First-principles data

ωB97M-V/C-PCM//B3LYP-D4 run on breaking of the Si–O bond in the SiO2 model compound Si(OSiH3)2(OH)-OSiH3 by HF combined with H3PO4 under aqueous conditions, 1 M pre-complexed etchant, +3 explicit H2O, associative route (remark: this method missed its lab check; in ωB97M-V/SMD it lies below a neighboring minimum, so is no barrier from that side) finished: relative Gibbs energy of TS2 (hydrogen transfer, 25 °C, separated reactants as zero) = 58.1 kJ/mol
ωB97M-V/C-PCM//B3LYP-D4 run on aqueous-phase scission of the indium–oxygen bond in In(OH)2(H2O)-OIn(OH)2(H2O) (a molecular model for In2O3) by H3PO4, 3 additional explicit water molecules, 1 M etchant, pathway in which the metal first binds the incoming group (remark: this method missed its lab check; in ωB97M-V/SMD it lies below a neighboring minimum, so is no barrier from that side; includes the metal's uptake of water; the metal may hold too few waters; forms with a further bridge, which can be much lower, were left out) finished: relative Gibbs energy of TS2 (hydrogen transfer, 25 °C, separated reactants as zero) = -87.6 kJ/mol